Simulation summary

rev-vdW-DF2 run on the reaction Co(tmeda)Cl2* → Co(CH3N(CH3)CH2CHN(CH3)CH3)Cl2* + H* on Si-terminated CoSi2(111) precovered with 6.1 I per nm², 1.49 nm² cell, tmeda: tetramethylethylenediamine (remark: the barrier may be too high, as the path starts above the reactants' lowest state; the layer rearranges into a higher form than its reference, and a lower one may exist; the search may have missed a lower arrangement of the layer) finished: TS C···H distance (bond cleavage) = 1.69 angstrom, rigid-slab imaginary frequency at the first-order saddle point, given as a positive number = 891 cm^-1, transition-state net Bader charge of the adsorbate = -0.18 e, ZPVE correction to the forward barrier height = -0.20 eV
LC-ωPBE-D3(BJ)/SMD//B3LYP-D4 run on the aqueous cleavage of the Si-H bond of Si-H on the dimer of a nine-atom cage cut from Si(100) and capped with H (a cluster model of silicon) by HF with H3O⁺, 3 further explicit waters, etchant at 1 mol/L, its parts already together, direct path with no adduct (remark: this method missed its lab check; a structure keeps a stray imaginary mode) finished: product-complex free energy at 25 °C, referenced to the free reactants = -26.8 kJ/mol
r2SCAN on r2SCAN+rVV10 geometries run on bixbyite-phase In2O3(111) after hydroxylation, with 3.4 OH/nm² in bridging positions, adsorbed product of the step O-Sn(NMe2)3* + H2O → O-Sn(NMe2)2(OH)* + HNMe2 (earlier: Sn(NMe2)4 binds at O-H and loses NMe2 as HNMe2), coverage 0.56 per nm² (remark: the product may have lower forms) finished: adsorbate-induced vacuum level shift relative to the adsorbate-free surface = 0.47 eV
ωB97X-D3(BJ) run on initial complex formed between MoO(NH2)2Cl2 and NH3 in the gas phase before protolytic cleavage to MoO(NH2)3Cl and HCl, singlet finished: distance between the H and Cl atoms that become bonded in the reaction = 2.63 angstrom, MBO of the H–Cl bond that forms in the reaction = 0.03
PBEsol on r2SCAN geometries run on Ta4N5 in I4/m, No. 87, solute Zr atoms, rich limits set by the pure elements or spontaneous vacancies, ignoring other compounds (remark: not checked against measurements) finished: Q_int (equilibrium, Ta-rich, from the most stable site) = 5.89 eV, Q_int (equilibrium, N-rich, from the most stable site) = 8.72 eV
r²SCAN run on cadmium selenide in F-43m, No. 216, in tension along [110], other stresses relaxed finished: min. phonon freq. (17.5% tensile strain, small-supercell q-points, excl. Γ acoustic modes, imaginary if < 0) = 0.96 THz
r2SCAN ΔSCF on r2SCAN+rVV10 geometries run on hydroxylated anatase TiO2(001) surface (4.7 terminal OH/nm²), N atom (bonded to 2 H and C, and to Ti of the surface) of intact adsorbed BuNH2, coverage 0.78 per nm² (remark: not checked against measurements; the real surface's full reconstruction is left out; at best metastable, as a reacted form is lower) finished: core-level N 1s binding-energy shift (relative to N bonded to 2 H and C in gaseous BuNH2) = 0.56 eV, initial-state part of the N 1s shift (relative to N bonded to 2 H and C in gaseous BuNH2) = 2.43 eV, final-state (screening) part of the N 1s shift (relative to N bonded to 2 H and C in gaseous BuNH2) = -1.87 eV
r²SCAN run on germanium in Fd-3m, No. 227, ordered substitutional alloy with Se occupying 1/16 of the Ge sites, neutral Ge15Se cell of symmetry F-43m, in tension along [111], other stresses relaxed finished: Ge-Se bond length (most elongated bond of this type) under a tensile strain of 0% = 2.615 angstrom, Ge-Se bond length (most elongated bond of this type) under a tensile strain of 1% = 2.635 angstrom, Ge-Se bond length (most elongated bond of this type) under a tensile strain of 2.5% = 2.674 angstrom, Ge-Se bond length (most elongated bond of this type) under a tensile strain of 5% = 2.752 angstrom, Ge-Se bond length (most elongated bond of this type) under a tensile strain of 7.5% = 2.850 angstrom, Ge-Se bond length (most elongated bond of this type) under a tensile strain of 10% = 2.966 angstrom
HSE06 ΔSCF on r2SCAN geometries run on amorphous Ga2O3, Ga atom (with a share of the trapped electrons; neighbours O at 1.89, 1.90 and 1.93 Å; nearest metal Ga at 2.52 Å; 4.05 Å from the defect) at an O vacancy holding one H (charge -1; as H on metal; the missing O was bonded to 3 Ga; nearest metals Ga at 2.0 Å, Ga at 2.0 Å, Ga at 2.6 Å, Ga at 2.7 Å and Ga at 3.0 Å) (remark: not checked against measurements; a learned potential made the glass; metals trap two of the electrons; without the cell's charged background, about 0.2 eV higher per unit of positive charge) finished: EB(Ga 2p) − ⟨EB(Ga 2p, defect-free film)⟩ = -0.76 eV
r²SCAN run on a-In–Ga–Zn–O with cation ratio In:Ga:Zn = 5:1:3, Zn atom (neighbours O at 1.98, 2.00, 2.06 and 2.35 Å; H at 1.68 Å; nearest metal Zn at 2.65 Å; 1.68 Å from the defect) at interstitial H (charge -1; as H on metal; nearest metals Zn at 1.7 Å, In at 1.9 Å, Zn at 2.6 Å, In at 3.2 Å and In at 3.3 Å) (remark: such values missed their lab check; a learned potential made the glass; usually not the lowest form at this charge; includes a lasting rearrangement of the glass) finished: ⁶⁷Zn NQCC (C_Q) = 17.3 MHz, quadrupolar asymmetry = 0.67
PBEsol ΔSCF on r2SCAN+rVV10 geometries run on silylated SiO2 (α-cristobalite, (101) face) with 2.4 –OSi(CH₃)₃ and 2.4 residual OH per nm², Al atom (bonded to C and 2 Cl, and to O of the surface) of intact adsorbed AlMeCl2, coverage 0.61 per nm² (remark: not checked against measurements; one of several forms of this termination) finished: core-level Al 2p3/2 binding-energy shift (relative to Al bonded to C and 2 Cl in gaseous AlMeCl2) = -2.20 eV
LDA run on P42/nmc tetragonal Hf0.5Zr0.5O2:(La,Cl), La on 6.25% of cation sites, Cl on 3.12% of anion sites, stress-free, one quasi-random Hf15Zr15La2O62Cl2 cell (remark: not checked against measurements; the tetragonal cell is distorted, and is tetragonal only on average) finished: minimum pseudocubic lattice parameter = 5.095 angstrom, pseudocubic lattice parameter bpc, with apc ≤ bpc ≤ cpc = 5.133 angstrom, length of the longest pseudocubic cell edge = 5.182 angstrom
r²SCAN run on zircon-type ZrSiO4, Al-for-Si substitution next to a N-for-O substitution (Al_Si–N_O), charge +3, C1 symmetry, atom: the defect's N, with 1 O as neighbours finished: single-atom spring constant k_max along the stiffest direction with all other atoms clamped = 92.2 eV/Å², middle eigenvalue of the on-site force-constant matrix with all other atoms held fixed = 3.47 eV/Å², on-site force constant along the softest direction (all other atoms fixed) = 2.17 eV/Å²
PBEsol on r2SCAN geometries run on W(110)/amorphous HfO2/W(110) with an excess of 6.2 O atoms nm⁻², H on O's site (1.3 Å outside the electrode's outer plane; nearest its centre are H at 0.0 Å, W at 1.9 Å and W at 2.0 Å) in a stack (remark: atoms' shifts narrowly missed their lab check; one small model of the interface; the stack has a lower, rebuilt form) finished: O 1s ΔBE due to the defect (initial state, single atom, r = 3.3 Å from the defect centre) = 0.05 eV, W 4f ΔBE due to the defect (initial state, single atom, r = 3.3 Å from the defect centre) = 0.04 eV, Hf 4f ΔBE due to the defect (initial state, single atom, r = 3.6 Å from the defect centre) = 0.06 eV, W 4f ΔBE due to the defect (initial state, single atom, r = 3.7 Å from the defect centre) = -0.02 eV
PBEsol at r2SCAN's lattice run on wurtzite gallium nitride, Be-for-Ga substitution next to a N vacancy (Be_Ga–V_N), charge +2, Cs symmetry finished: interatomic distance d_Be–N from the defect Be, averaged over 3 adjacent N atoms = 1.702 angstrom
rev-vdW-DF2 with HSE06 band edges run on ordered Ge0.25Si0.75 in P-4m2, No. 115, interstitial Pt (Pt_i), an ordered alloy, with the pure elements as reservoirs (remark: a lower state may be missing; not checked against measurements) finished: ΔHf (EF = E_VBM + Eg/2) = 1.38 eV, favored charge state for the Fermi level at the gap center = 0.00 e
r2SCAN+rVV10 run on amorphous phase of GeSe2, reaction Ge-Se + H2 → Ge-H + H-Se of one molecule with one Ge-Se bond, at one 2.36 Å bond picked as typical, with the attacked Ge bonded to 4 Se, and the leaving Se to 2 Ge at an angle of 102° to the bond, with the molecule beside it, before it reacts (remark: a learned potential made the glass) finished: internuclear distance r between the attacked germanium and the leaving selenium = 2.37 angstrom, Ge–H distance (attacked atom to the molecule's attacking atom) = 3.17 angstrom, distance of the transferred hydrogen from the incoming molecule's attacking hydrogen = 0.75 angstrom, separation between the departing selenium and the hydrogen being transferred = 2.89 angstrom
PBEsol on HSE06 geometries run on wurtzite aluminum nitride, Sb-for-N substitution (Sb_N), charge +2, spin 1, about Cs symmetry, nucleus: Sb with 4 Al at 2.44 to 2.56 Å, part of the defect and with the most spin finished: ¹²¹Sb quadrupolar coupling constant CQ = 739 MHz, N↑ − N↓ in the atom's Voronoi cell = 0.790 electrons
optB88-vdW//rev-vdW-DF2 run on CH3CHOH* on Rh(111) with C5H5 preadsorbed at 1.9 nm⁻², 1.57 nm² cell (remark: the same calculation in rev-vdW-DF2 missed its lab check on clean surfaces) finished: formation energy relative to CH4(g), H2O(g) and H2(g) = 1.34 eV
PBEsol on r2SCAN+rVV10 geometries run on MFM capacitor at V = 0 (film: Pca21 HfO2 (001), both electrodes: Ir (111)), 8 cation planes thick, fcc Ir strained to fit the film, abrupt single-domain model, polarization counted from cubic fluorite (remark: the same calculation in r2SCAN+rVV10 missed its lab check; the electrode is strained by up to 6.4%; includes any change in the interface's bonding) finished: electron barrier with polarization pointing away from the electrode minus that with it pointing toward the electrode = -0.29 eV
optB88-vdW//rev-vdW-DF2 run on θ-CuAl2(101), Al/Cu-terminated, covered by an atomic Cl adlayer, 1.41 nm² cell (remark: not checked against measurements; the surface itself rearranges; at best metastable in rev-vdW-DF2; may be far too high, as forms that rebuild the surface were set aside) finished: mean formation energy per adsorbate at 11.4 per nm², against Cl2(g) = -1.97 eV
LAK on r2SCAN geometries run on amorphous ternary oxide containing gallium and zinc in a mole ratio of 1 to 1, Zn atom (bonded to 5 O and 1 H; to 4 O without the defect; 1.80 Å from the defect) at interstitial H (charge -1; as H on metal; nearest metals Zn at 1.6 Å, Zn at 1.8 Å, Ga at 3.1 Å, Ga at 3.2 Å and Zn at 3.3 Å) (remark: such values missed their lab check; a learned potential made the glass; usually not the lowest form at this charge) finished: ⁶⁷Zn NQCC (C_Q) = -18.9 MHz
LAK on r2SCAN geometries run on amorphous ternary oxide containing indium and zinc in a mole ratio of 1 to 5, Zn atom (bonded to 4 O; 3.39 Å from the defect) at an O vacancy holding one H (charge +1; as H on metal; the missing O was bonded to 2 In and 2 Zn; nearest metals Zn at 2.0 Å, Zn at 2.0 Å, In at 2.2 Å, In at 2.9 Å and Zn at 3.2 Å) (remark: such values missed their lab check; a learned potential made the glass) finished: ⁶⁷Zn NQCC (C_Q) = 20.8 MHz
r2SCAN with HSE06 band edges run on luzonite-type Ga0.75Al0.25As, Er-for-Ga substitution (Er_Ga), an ordered alloy finished: only stable charge state = 0.00 e